First-principles data

* InAl2BP4 in R3m, at 16 GPa: HSE06 computed band gap 0.25 eV
* tetragonal FePt in P4/nmm: HSE06 (remark: doubtful: it relaxed to a cell whose proportions differ from the given one's by over 8%) computed band gap 0.00 eV; vs measured: FePt (P4/mmm): band gap 0 eV (metallic, no gap)